crystal & case & functional & remark & smallest-magnitude principal value of the ²⁹Si hyperfine tensor [MHz] & ²⁹Si principal hyperfine coupling constant (intermediate in magnitude) [MHz] & largest-magnitude principal component of A(²⁹Si) [MHz] \\
\hline
Si & defect pair of the vacancy and a F interstitial defect, charge -1, spin 1, about C3v symmetry, nucleus: Si with 4 Si at 2.35 to 2.36 Å, 3.89 Å from the atom with the most spin, mean of 3 alike & HSE06 & the isotropic part lacks core polarization & -10.6 & -11.0 & -15.5 \\